Calculated properties

PET-MAD-S 1.6 (machine-learned potential) gives ordered Mg₀.₃₇₅Zn₀.₆₂₅Te in Pmm2 (Pmm2 ordering, 25% unlike pairs) a relative energy taking the Pmm2 atomic ordering with 54% unlike-species pairs as zero of -2.511 meV atom⁻¹.